Calculated properties

Compound & System & Functional & Remark & Si-O distance at the transition state (a bond that the reaction forms) [Å] & N-H distance at the transition state (a bond that the reaction forms) [Å] & Scissile O–H bond length in the transition structure [Å] & Scissile Si–N bond length in the transition structure [Å] & Lower bound on the imaginary frequency of the transition state [cm⁻¹] \\
\hline
amorphous Si3N4 surface bearing 4.3 fluorine atoms and 4.3 NH groups per square nanometer & etch step (*N)3SiF + H2O(g) → (*N)2SiF(OH) + *NH (H2O breaking the Si-N back bond), 1.16 nm² slab cell, reaction at the Si with starting bonds of 1.58 Å to F and 1.73, 1.77 and 1.80 Å to N, of which the 1.80 Å one is cleaved & r2SCAN+rVV10 & one patch of a glass that a learned potential made; one site of one small amorphous model; the surface is metastable, as it has a lower form & 1.83 & 1.62 & 1.02 & 2.34 & 210 \\